Calculated properties

| Crystal | Case | Theory | Remark | O 1s binding energy shift in the initial-state approximation, relative to the O mean in the pristine film [eV] | Initial-state O 1s core-level shift (CLS) from the same atom's binding energy in the pristine structure [eV] |
|---|---|---|---|---|---|
| a-InGaZnO<sub>4</sub> at a low density of 5.24 g/cm³ | O atom (bonded to 2 In and 3 Zn; to 2 In and 2 Zn without the defect; 3.80 Å from the defect) at an O vacancy (charge +2; the missing O was bonded to 1 In, 1 Ga and 2 Zn; nearest metals In at 2.3 Å, Zn at 2.4 Å, Zn at 2.5 Å, Ga at 2.8 Å and Zn at 3.4 Å) | r²SCAN | not checked against measurements; a learned potential made the glass; without the cell's charged background, about 0.2 eV higher per unit of positive charge; with the core hole its sign may differ | 0.25 | 0.14 |